Calculated properties

| compound | symmetry | case | lab value | method | remark | result |
|---|---|---|---|---|---|---|
| the gas-phase ion-pair formation e⁻ + SiF(NH2)3 → SiF(NH2)2⁺ + NH2⁻ + e⁻ | - | - | - | PBE0-D3(BJ)//ωB97X-D3(BJ) | not checked against measurements | thermochemical reaction threshold ΔE(0 K) 10.57 eV |
| the gas-phase dissociation Me2S2⁻ → CH3SS⁻ + CH3 | - | parent molecule: dimethyl disulfide | - | ωB97M-V//ωB97X-D3(BJ) | not checked against measurements | dissociation energy at 0 K 0.89 eV |
| hafnon (hafnium silicate) | - | P–vacancy complex (PSi–VO), most stable geometry for each charge state | - | DFT (r2SCAN) | not checked against measurements | ΔV_rel (q = -3, E_F = E_V) 9.0 Å3; relaxation volume ΔV_rel of the -3 charge state, Fermi energy at the conduction band edge -3.0 Å3; strain derivative of the defect formation energy, dE_f/dε, for biaxial tension in the (001) plane, q = -3, E_F at the VBM -198 meV/%; strain derivative of the defect formation energy for uniaxial stress along [100] (tensile strain positive), charge state -3, E_F at the VBM, minimum over defect orientations -123 meV/%; upper limit over orientations of the formation energy vs. tensile strain slope, uniaxial stress along [100], charge -3, Fermi energy at the valence band edge -65 meV/% |
| Mg2Cu | Fddd | r2SCAN structure, axes a < b < c | - | LAK | - | specific Sharvin conductance, (111) plane 0.552 ×10¹⁵ S/m² |
| InGaZnO₄ in the amorphous phase | - | O atom (neighbours Ga at 1.91 Å (which has 4 O), Zn at 1.93 Å (4 O), Zn at 2.13 Å (4 O), In at 2.18 Å (3 O); 2.52 Å from the defect) at an O vacancy (charge 0; the missing O was bonded to 3 In and 1 Zn; nearest metals In at 1.3 Å, In at 2.1 Å, Zn at 2.2 Å, In at 2.9 Å and Ga at 3.0 Å), broadening width 1 eV, energies corrected to reproduce the experimental peak in ZnO | - | r2SCAN with a full core hole | not checked against measurements; a learned potential made the glass | absolute height of the 1st of 3 peaks in the oxygen K-edge absorption spectrum 0.82 Mb; maximum cross-section σ_max of O K-edge absorption peak 2 of 3 1.06 Mb; absolute height of the 3rd of 3 oxygen K-edge absorption peaks 1.12 Mb |
| unsupported 8-cation-layer (011) slab cleaved from ferroelectric o-HfO₂ (Pca21) | - | polar along c, each face carrying 3 H₂O per 37 Å² surface cell | - | r2SCAN+rVV10 | not checked against measurements; sensitive to the arrangement of H | vacuum level offset ΔE_vac (positive polar face minus negative polar face) -2.50 eV |
| nickel monoaluminide (NiAl) | Pm3̄m | isolated 1.21 nm thick (110) slab, 6 atomic layers thick, top surface covered by an ordered chlorine overlayer at 8.6 atoms nm⁻², T = 300 K, current ∥ [001] | - | RPBE on rescaled r2SCAN geometries | not checked against measurements; the adsorbed atoms are so close that they probably repel and overlap | width-normalised ballistic conductance for a chemical potential shift of -0.2 eV 13.1 G₀/nm; width-normalised ballistic conductance for a chemical potential shift of -0.1 eV 13.7 G₀/nm; width-normalised ballistic conductance for a chemical potential shift of +0.1 eV 13.8 G₀/nm; width-normalised ballistic conductance for a chemical potential shift of +0.2 eV 13.0 G₀/nm |
| W on Ga's site with added H near the interface of amorphous SiO2 on amorphous InGaZnO4 | - | 2.7 Å into the amorphous InGaZnO4 from interface 1 | - | DFT (r2SCAN) | one site in one model; one charge is only metastable; the glass itself may hold the carrier; includes a wider rearrangement of the stack; the same calculation in HSE06 missed its lab check | thermodynamic transition level ε(+2/+1) relative to the valence band maximum of amorphous InGaZnO₄ 2.02 eV |
| interstitial O₂ in amorphous In-Ga-O (In:Ga = 1:1) | - | at the edge of a void, where it stays an S = 1 O₂ molecule at net charge 0, neither O attached to a metal atom | - | DD-PBE0 | a learned potential made the glass; not checked against measurements, and a related check on crystals missed; one site in one model | effective correlation energy U 0.26 eV |
| Si-H bond oxidation by H₂O₂ in water (SiGe cluster model Si(GeH₃)₃-H) | - | stepwise oxidation mechanism, 3 additional explicit waters, etchant concentration 1 mol/L | - | r2SCAN-D4/SMD//B3LYP-D4 | this method missed its lab check; the change with temperature is unreliable | log10(k_Eyring/s⁻¹) per bond at 80 °C with 1 mol/L etchant -3.7 |
| diamond cubic Si | Fd-3m | Pt on Si's site next to interstitial H, charge 0, spin 1/2, about Cs symmetry, nucleus: Si with 4 Si at 2.33 to 2.36 Å, 3.91 Å from the atom with the most spin, mean of 2 alike | - | hybrid DFT (HSE06) | the isotropic part lacks core polarization | ²⁹Si isotropic hyperfine coupling constant -13.6 MHz; axial spin-dipolar term b of the ²⁹Si A-tensor (A∥ = a_iso + 2b) -4.06 MHz |
| Cu/Cu via interface, fcc (001) on both sides, with 15.6 O atoms/nm² at the interface | - | bottom-to-top order, close-packed directions parallel | - | r2SCAN + Landauer transport | this method missed its lab check on sharp joins of pure metals; an idealized interface; it has moments that may be an artifact; a lower structure may exist | specific resistance 3.88 fΩ m²; average reflection probability R 81.2 %; G/A (Landauer) 0.2093 ×10¹⁵ S/m² |
| B + Sc system (two neutral atoms in free space) | - | most stable electronic state found, E = 0 for the dissociated atoms | - | scalar-relativistic r2SCAN | not checked against measurements | interatomic potential at 0.1 Å 7849.8 eV; interatomic potential at 0.125 Å 5525.7 eV; interatomic potential at 0.15 Å 4093.4 eV; interatomic potential at 0.2 Å 2451.0 eV; interatomic potential at 0.25 Å 1559.3 eV; interatomic potential at 0.3 Å 1034.4 eV |
| bare Mo(110) slab | - | surface Mo atom (bonded to 10 Mo, and to O of the adsorbate; 0.1 Å above the adsorbate-free surface's top heavy atom; one of 2 alike) beside intact adsorbed tricarbonyl(1,3-cyclohexadiene)ruthenium, coverage = 0.89/nm2 | - | PBEsol ΔSCF on r2SCAN+rVV10 geometries | its lab check passed, but had no case like this | Fermi-referenced Mo 3d5/2 XPS binding energy calibrated to a single measured peak 227.84 eV; Mo 3d5/2 binding energy shift relative to the substrate peak -0.05 eV |
| reaction W(CO)₃(N₂)(g) + e⁻ → W(CO)₂(N₂)(g) + CO⁺(g) + 2e⁻ | - | - | - | B2GP-PLYP-D3(BJ)//ωB97X-D3(BJ) | not checked against measurements | thermochemical reaction threshold ΔE(0 K) 16.57 eV |
| bare α-Al₂O₃ (0001) substrate | - | surface Al atom (bonded to 3 O, and to F of the adsorbate; 0.2 Å above the adsorbate-free surface's top heavy atom) beside reacted SiMe3F (split into C2H6FSi (on Al and O) and CH3 (on Al)), coverage = 0.73/nm2 | - | PBEsol ΔSCF on r2SCAN+rVV10 geometries | its lab check passed, but had no case like this; other products may be lower | Al 2p3/2 binding energy shift relative to the substrate peak 0.36 eV |
| aqueous cleavage of the Si-O bond of Si(OH)2-O in the ring Si(OH)2O(Si(OH)2O) (a cluster model of strained SiO2) by water (helped by H3PO4) | - | extra explicit waters: 3, etchant: 1 M, mechanism: associative | - | LC-ωPBE-D3(BJ)/SMD//B3LYP-D4 | this method missed its lab check | maximum Gibbs energy rise from the reactants or any minimum to a later transition state at 25 °C 31.3 kJ/mol; log10(k_Eyring/s⁻¹) per bond at 25 °C with 1 mol/L etchant 7.3 |
| gaseous RuCl3(OH) | - | name: trichloro(hydroxo)ruthenium | - | r2SCAN-D4//ωB97X-D3(BJ) | - | singlet–triplet electronic energy gap (E_T − E_S) 0.18 eV; electronic energy of the quintet relative to the singlet 0.03 eV |
| B27 titanium monosilicide | - | - | formation enthalpy = -39.2 kcal/mol (orthorhombic) | rev-vdW-DF2 | - | E_f -0.76 eV atom⁻¹ |
| Mg-doped monoclinic Hf₀.₅Zr₀.₅O₂ (P21/c) with Mg on 3.12% of cation sites and charge-compensating vacancies on 1.56% of O sites | - | epitaxially strained to the (111) plane of the polar phase at +3% biaxial strain, in its own lowest-energy orientation, single Zr₁₆Hf₁₅MgO₆₃ SQS | - | r2SCAN+rVV10 | not checked against measurements | energy relative to the polar o-phase (Pca2_1) film -45.8 meV per formula unit |
| near-interface oxygen vacancy in a-HfO₂/a-InGaZnO₄ | - | 2.4 Å into the a-InGaZnO₄ from interface 1 | - | HISS | one site in one model; a metastable level in HSE06; the glass itself may hold the carrier; includes a wider rearrangement of the stack; the same calculation in HSE06 missed its lab check | thermodynamic transition level ε(+1/0) relative to the valence band maximum of amorphous InGaZnO₄ 2.94 eV |
| methylated amorphous SiO₂ with 2.8 × 10¹⁴ Si-CH₃/cm² and 1.4 × 10¹⁴ OH/cm² (SiOCH model) | - | methylsilane adsorbed, at a gas pressure of 10 Pa, in a 1.45 nm² simulation cell | - | transition-state theory on ωB97M-V//r2SCAN+rVV10 | not checked against measurements; one patch of a glass that a learned potential made; the slab may have a lower form | log10(equilibrium coverage) of the molecularly adsorbed species at 250 °C, as a fraction of sites and with reactions neglected -7.3 |
| single Ni adatom supported on a MoSe₂ monolayer sheet | - | unreacted with the surface | - | rev-vdW-DF2 | the same calculation in r2SCAN+rVV10 missed its lab check; the program warned about an electronic state | −E_ads, relative to the free atom (positive for stable adsorption) 3.01 eV |
| amorphous mixed oxide of indium, gallium and zinc in the atomic proportions 1:1:2 | - | O atom (neighbours Zn at 1.94 Å (which has 4 O), Ga at 1.98 Å (4 O), In at 2.24 Å (5 O), In at 2.32 Å (6 O); 2.32 Å from the defect) at an O vacancy (charge +2; the missing O was bonded to 2 Ga and 1 Zn; nearest metals Ga at 2.1 Å, Zn at 2.4 Å, Zn at 3.1 Å, Ga at 3.2 Å and Zn at 3.5 Å) | - | r2SCAN with a full core hole | such values missed their lab check; a learned potential made the glass | O K-edge XAS onset shift vs. the same atom in the defect-free structure 0.30 eV; E_centroid(with defect) − E_centroid(without defect) for the same atom's O K-edge absorption -0.19 eV |
| HMe-amd adsorbed on Al/Sc-terminated Al3Sc(111) | - | HMe-amd: N,N'-dimethylacetamidine | - | r2SCAN+rVV10//rev-vdW-DF2 | the same calculation in rev-vdW-DF2 missed its lab check | E_ads (negative if bound) -1.84 eV; reaction energy to form it from the gases CH₄, NH₃ and H₂ 3.31 eV |
| As + Pt system (two neutral atoms in free space) | - | most stable electronic state found, E = 0 for the dissociated atoms | - | scalar-relativistic r2SCAN | not checked against measurements; lacks spin-orbit coupling, which matters here | interatomic potential at 1.1 Å 125.7 eV; interatomic potential at 1.2 Å 77.02 eV; interatomic potential at 1.3 Å 46.25 eV; interatomic potential at 1.4 Å 26.88 eV; interatomic potential at 1.5 Å 14.61 eV; interatomic potential at 1.6 Å 6.853 eV |
| gas-phase protolysis Al(CH3CH(CH3)O)(CH3)2 + HCl → Al(CH3CH(CH3)O)(CH3)Cl + CH4 | - | - | - | CCSD(T)//ωB97X-D3(BJ) | - | reaction enthalpy ΔH_r (298 K) -167.6 kJ/mol |
| polar orthorhombic (Pca21) ZrO2 with Mn on 9.38% of the cation sites and compensating vacancies on 4.69% of the O sites | - | stress-free, one quasi-random Zr29Mn3O61 cell, single domain, axis 1 the long one and 3 along the polarization as counted from fluorite | - | r2SCAN+rVV10 | not checked against measurements; a more distorted form of the stress-free polar phase is lower | elastic stiffness constant C44 62 GPa; elastic stiffness constant C55 68 GPa; elastic stiffness constant C66 83 GPa |
| the gas-phase dissociative electron attachment e⁻ + GaH2(OEt) → GaH2 + OEt⁻ | - | - | - | CCSD(T)//ωB97X-D3(BJ) | not checked against measurements | thermochemical reaction threshold ΔE(0 K) 2.48 eV |
| β-Si3N4(0001) with 6.0 F and 6.0 NH per nm² | - | etch step (*N)2(*NH)SiF + CH3F(g) → (*N)2SiF2 + *NH(CH3) (CH3F breaking the Si-N back bond (to *NH)), 1.50 nm² cell | - | r2SCAN+rVV10 | this method missed its lab check on barriers; a lower path may exist | barrier height ΔE‡ above the adsorbed pre-reaction complex 3.71 eV; E_TS (relative to separated reactants) 3.30 eV; reverse barrier from an intermediate 2.23 eV; largest energy rise from any state to a later one on the reaction profile (overall barrier) 3.71 eV |
| fluorine substituting for oxygen in amorphous Ga₂O₃ | - | at an O site with original Ga–O bond lengths of 1.86, 1.86 and 1.89 Å, E_F at the CBM, referenced to ½F₂ and ½O₂ | - | HISS | a learned potential made the glass; not checked against measurements; one site in one model; may include the glass's own relaxation | ΔE_f (charge +1) 1.25 eV; ΔE_f (charge -1) 0.48 eV |
| freestanding (110)-oriented monoclinic Hf₀.₅Zr₀.₅O₂ (P21/c) thin film with a thickness of 8 cation layers | - | Hf and Zr planes interleaved one by one, at the film's relaxed in-plane lattice constants, as-cut reference areas, both faces bare | - | r2SCAN+rVV10 | not checked against measurements | average bond length in cation layer 1 from the surface (averaged over both surfaces) 2.075 Å; average bond length in cation layer 2 from the surface (averaged over both surfaces) 2.130 Å; average bond length in cation layer 3 from the surface (averaged over both surfaces) 2.122 Å; average bond length in cation layer 4 from the surface (averaged over both surfaces) 2.128 Å |